Computed values

Fe₅O₆ (P-1, No. 2)
functional: r²SCAN+U
ΔEf: -1.51 eV atom⁻¹

Nb2V4O9 (P-3c1)
functional: r²SCANh
ΔEf: -2.78 eV atom⁻¹

W₂SeS₃ (P-6m2, No. 187)
functional: r²SCAN+D4
ΔEf: -0.83 eV atom⁻¹

Pb₃Sb₄O₉ (R3, No. 146)
functional: r²SCAN
ΔEf: -1.27 eV atom⁻¹

Ir₂ZnSn₂ (Pcca, No. 54), no spin
functional: r²SCAN
ΔEf: -0.20 eV atom⁻¹

BiAuO2 (P21/m)
functional: r²SCAN
ΔEf: -0.82 eV atom⁻¹

BaB₃N₃F₂ (P-3, No. 147)
functional: r²SCAN
ΔEf: -2.28 eV atom⁻¹

TlBaLaSc₂Se₂S₄ (Cmmm, No. 65)
functional: r²SCAN
ΔEf: -2.02 eV atom⁻¹

CaCuSF (P4/nmm, No. 129)
functional: r²SCAN
ΔEf: -2.29 eV atom⁻¹

K₃Na₃Ni₄O₈ (P1, No. 1)
functional: r²SCAN
ΔEf: -1.39 eV atom⁻¹

CsTiWO₄(AsO₄) (P3, No. 143)
functional: r²SCAN
ΔEf: -2.30 eV atom⁻¹

MgIn₂Te₂Se₂ (C2, No. 5)
functional: r²SCAN+rVV10
ΔEf: -0.74 eV atom⁻¹

TiWMoO₈ (P2₁, No. 4)
functional: r²SCAN+rVV10
ΔEf: -2.51 eV atom⁻¹

Sc₄Mo₅C₉ (P-6m2, No. 187)
functional: r²SCAN
ΔEf: -0.42 eV atom⁻¹

Sb₈O₈BrCl₃F₄ (Pm, No. 6)
functional: r²SCAN+rVV10
ΔEf: -1.57 eV atom⁻¹

GeSi (P2₁, No. 4)
functional: r²SCAN
ΔEf: 0.01 eV atom⁻¹